Calculations on GaAlN2 (P3m1, no. 156) (P3m1 order with 12% unlike pairs) with DFT-PBEsol (remark: doubtful: it includes the strain energy of another functional's geometry) yield a ΔE relative to the P3m1 ordered structure (25% unlike pairs) of -0.692 meV per atom.

Calculations on MgCuO2 (P3m1, no. 156) (P3m1 order with 38% unlike pairs) with PBE+U (remark: doubtful: it includes the strain energy of another functional's geometry) yield a ΔE relative to the P3m1 ordered structure (25% unlike pairs) of -156.5 meV per atom.

With DFT (LDA), we obtain for GeSiC2 (P63mc, no. 186) (remark: doubtful: it includes the strain energy of another functional's geometry) a ΔE relative to the P3m1 ordered structure (25% unlike pairs) of -5.993 meV per atom.

Calculations on Zn2STe (P3m1) (P3m1 order with 38% unlike pairs) with PET-MAD-S 1.6 (machine-learned potential) yield a ΔE relative to the P3m1 ordered structure (25% unlike pairs) of 1.420 meV per atom.

Calculations on Cd2STe (P63mc, no. 186) (P3m1 order with 50% unlike pairs) with DFT-PBEsol yield a ΔE relative to the P3m1 ordered structure (25% unlike pairs) of 4.641 meV per atom.

Calculations on Mg3Zn5O8 (P3m1, no. 156) (P3m1 order with 38% unlike pairs) with DFT-PBE (remark: doubtful: it includes the strain energy of another functional's geometry) yield a ΔE relative to the P3m1 ordered structure (25% unlike pairs) of -1.036 meV per atom.

Calculations on InGaP2 (P3m1, no. 156) (P3m1 order with 50% unlike pairs) with DFT (LDA) yield a ΔE relative to the P3m1 ordered structure (25% unlike pairs) of -0.184 meV per atom.

Calculations on TiSiC2 (P3m1, no. 156) (P3m1 order with 12% unlike pairs) with DFT-PBEsol (remark: doubtful: it includes the strain energy of another functional's geometry) yield a ΔE relative to the P3m1 ordered structure (25% unlike pairs) of -17.58 meV per atom.

Calculations on In4TeSeS2 (P3m1, no. 156) (P3m1 order with 12% unlike pairs) with PET-OMAD-S (machine-learned potential) (remark: doubtful: it includes the strain energy of another functional's geometry) yield a ΔE relative to the P3m1 ordered structure (25% unlike pairs) of -0.452 meV per atom.

Calculations on MoSiC2 (P3m1) (P3m1 order with 12% unlike pairs) with DFT-PBEsol (remark: doubtful: it includes the strain energy of another functional's geometry) yield a ΔE relative to the P3m1 ordered structure (25% unlike pairs) of -19.64 meV per atom.

Calculations on HfSiC2 (P3m1) (P3m1 order with 38% unlike pairs) with DFT-PBE yield a ΔE relative to the P3m1 ordered structure (25% unlike pairs) of 24.17 meV per atom.

Calculations on PtSSe (P-3m1) (P-3m1 order with 12% unlike pairs) with r²SCAN+D3(BJ) (remark: doubtful: it includes the strain energy of another functional's geometry) yield a ΔE relative to the P3m1 ordered structure (25% unlike pairs) of -1.289 meV per atom.